Simulation summary

Formula & Symmetry & Method & Remark & Result & observed \\
\hline
famatinite (Cu3S4Sb) & - & DFT-PBEsol & - & calculated bandgap 0.00 eV & band gap = 0.74 eV (famatinite, 298 K) \\
In2B2N3As & P3m1 & RPA@r2SCAN & - & enthalpy of formation 0.17 eV per atom & - \\
C15H7Cl2N4O2 & No. 14 & rVV10 & without LO-TO splitting & maximum zone-center phonon frequency (no LO-TO splitting) 3170 cm⁻¹ & - \\
FeGa3 & No. 136 & DFT (r2SCAN) & - & calculated minimum vertical band gap 0.892 eV & - \\